Crystal & Space group & Case & Theory & Remark & Result \\
\hline
C & Fd-3m & interstitial O, in the lowest form on its migration path & PBEsol & the same calculation in r2SCAN missed its lab check & lowest principal elastic dipole moment at charge 0 (positive sign: defect expands the lattice) 7.1 eV; median of the three elastic dipole tensor eigenvalues for the defect with charge 0 (positive when the crystal tends to expand) 10.4 eV; P$_{1}$ in the 0 charge state (elastic dipole principal values ordered P$_{1}$ ≥ P$_{2}$ ≥ P$_{3}$, positive for dilatation of the crystal) 64.5 eV \\
HfO$_{2}$ (polar orthorhombic, No. 29) doped with Gd and Ta on 12.5% and 12.5% of the cation sites respectively & - & 0 GPa, one Hf$_{24}$Gd$_{4}$Ta$_{4}$O$_{64}$ quasirandom supercell, lowest of the unconstrained ferroelectric switching paths found, 32 formula units & PBEsol & not checked against measurements & polarization switching barrier 31.1 meV per formula unit \\